At the r²SCAN+rVV10 level, the etch step (*O)SiF3 + SF4(g) → *OSF3 + SiF4(g) (SF4 breaking the last Si-O back bond; once the site has reacted with 1 HF) on α-quartz SiO2(0001) with 9.7 geminal silanols per nm² (1.44 nm² cell) (remark: this method missed its lab check on barriers; the saddle may be that of another motion) shows an activation barrier (from an intermediate) of 1.52 eV, a transition-state energy (relative to the separated reactants) of 1.11 eV, a reverse barrier (from an intermediate) of 1.05 eV and an overall barrier (largest rise from any state to a later one, desorption included) of 1.52 eV. At the HSE06-D3(BJ)//r²SCAN+rVV10 with a CCSD(T) cluster correction level, the reaction BH3(g) + Cl* → BH2* + HCl(g) (exchange with a surface group; the two bonds swap partners) at a surface Ge atom on Cl-covered Ge(111) (1.25 nm² cell) (remark: not checked against measurements) shows an activation barrier (from the adsorbed state) of 2.30 eV, a transition-state energy (relative to the separated reactants) of 2.16 eV, a reverse barrier (from the adsorbed products) of 1.90 eV and an overall barrier (largest rise from any state to a later one, desorption included) of 2.30 eV.